PET-OMat-S (machine-learned potential) gives germanium replacing tin in TaSn2 (P3212, No. 153) (1 of 18 replaced) an energy of substitution of -0.28 eV.
hybrid DFT (HSE06) gives iridium replacing lead (site 1 of 2) in Pb3O4 (Pbam, No. 55) (1 of 12 replaced) (remark: doubtful: it includes the strain energy of another functional's geometry) an energy of substitution of 0.44 eV.
r2SCAN+D3(BJ)-ATM predicts that silver replacing indium in MgLa3Pt2AuIn2 (Amm2, No. 38) (1 of 8 replaced) (remark: doubtful: it includes the strain energy of another functional's geometry) has an energy of substitution of 0.66 eV.
DFT-PBEsol gives iron replacing aluminum (site 1 of 2) in In4Al2P3As3 (P3m1, No. 156) (1 of 8 replaced) an energy of substitution of 2.38 eV.
WC gives Na substituting for Sr (10-fold site) in Sr3TiO5 (I4/mcm) (1 in 12) (remark: doubtful: it includes the strain energy of another functional's geometry) an energy of substitution of 4.01 eV.
DFT-PBEsol gives copper replacing palladium (next to 4 Ag and 8 Pd) in Pd6AuAg (P4/mmm, No. 123) (1 of 24 replaced) an energy of substitution of -0.08 eV.
DFT (r2SCAN) predicts that zinc replacing gallium (next to 4 Cu, 9 Ga and 1 Sc) in ScCu5Ga7 (Cm, No. 8) (1 of 14 replaced) has an energy of substitution of -0.09 eV.
DFT (r2SCAN) gives cobalt replacing iron in KFeO2 (I-42d, No. 122) (1 of 8 replaced) an energy of substitution of 1.32 eV.
DFT-PBEsol gives lanthanum replacing neodymium in rock-salt NdP (1 of 16 replaced) (remark: doubtful) an energy of substitution of -0.14 eV.
DFT (r2SCAN) gives nitrogen replacing oxygen in Cu6InO8 (I4/mmm, No. 139) (1 of 16 replaced) an energy of substitution of 3.23 eV.
hybrid DFT (HSE06) gives arsenic replacing niobium in KNbO3 (Pm, No. 6) (1 of 8 replaced) (remark: doubtful: it includes the strain energy of another functional's geometry) an energy of substitution of 6.90 eV.
SevenNet-l3i5 (machine-learned potential) gives Pb substituting for Sn in Ruddlesden-Popper Ba2SnO4 (I4/mmm) (1 in 5) an energy of substitution of 2.55 eV.
SevenNet-0 (machine-learned potential) gives nitrogen replacing oxygen (6-fold site) in La2CuO4 (Cmce, No. 64) (1 of 16 replaced) an energy of substitution of 3.69 eV.
MACE-MPA-0 (machine-learned potential) predicts that lithium replacing magnesium in MgGd3O (R-3m, No. 166) (1 of 6 replaced) has an energy of substitution of 0.68 eV.
SevenNet-l3i5 (machine-learned potential) gives scandium replacing tin in pyrochlore La2Sn2O7 (1 of 8 replaced) an energy of substitution of -3.30 eV.
N12 predicts that niobium replacing zirconium in ordered Zr0.5Ti0.5PdCuIn (P-4m2, No. 115) (1 of 4 replaced) has an energy of substitution of 1.17 eV.
WC gives Ag substituting for Pd (site 4 of 4) in Y3Pd8Au (Cm) (1 in 24) (remark: doubtful: it includes the strain energy of another functional's geometry) an energy of substitution of 0.67 eV.
DFT-PBEsol predicts that indium replacing zinc in MgZnSn (Cmc21, No. 36) (1 of 8 replaced) (remark: doubtful: it relaxed to a cell whose proportions differ from the given one's by over 8%) has an energy of substitution of 0.39 eV.
PET-OMat-S (machine-learned potential) gives Mn substituting for Hf in 1T-HfS2 (P-3m1) (1 in 9) (remark: doubtful: it includes the strain energy of another functional's geometry) an energy of substitution of 3.52 eV.
DFT-PBEsol gives magnesium replacing indium (next to 3 P and 1 Sb) in In3Al3P5Sb (Pm, No. 6) (1 of 6 replaced) an energy of substitution of -0.29 eV.
SCAN+rVV10 gives tantalum replacing hafnium in ordered Hf0.5Zr0.5V2 (F-43m, No. 216) (1 of 4 replaced) an energy of substitution of -0.24 eV.
vdW-DF gives aluminum replacing indium (next to 4 P) in ordered In0.5Ga0.5P0.75As0.25 (Cm, No. 8) (1 of 8 replaced) (remark: doubtful: it includes the strain energy of another functional's geometry) an energy of substitution of -1.12 eV.
DFT (r2SCAN) predicts that Cl substituting for Te in Zr2N2Te (P63/mmc) (1 in 6) has an energy of substitution of -1.47 eV.
r2SCAN+SOC predicts that platinum replacing iridium (11-fold site) in Mg2Ta2Ir3 (R-3m, No. 166) (1 of 12 replaced) (remark: doubtful: it includes the strain energy of another functional's geometry) has an energy of substitution of -0.10 eV.